Computed values

At the HSE06 hybrid DFT level, the Cu_Zn–N_O pair in wurtzite zinc oxide (P63mc) (charge +3, spin 1/2, about Cs symmetry, nucleus: Cu with 2 O at 1.81 Å and 1 N at 1.88 Å, part of the defect, 1.88 Å from the atom with the most spin) (remark: not checked against measurements; may be spin-contaminated) shows a quadrupole coupling eQVzz/h of ⁶³Cu of -66.7 MHz and a field-gradient asymmetry η of 0.23.
According to HSE06 hybrid DFT, the Ga_Al–Cu_i pair in alpha-alumina (R-3c) (charge +2, spin 1/2, about C1 symmetry, nucleus: Cu with 6 O at 1.90 to 2.04 Å and 2 Al at 2.24 to 2.25 Å, part of the defect and with the most spin) (remark: not checked against measurements) has a quadrupole coupling eQVzz/h of ⁶³Cu of -122 MHz and a field-gradient asymmetry η of 0.50.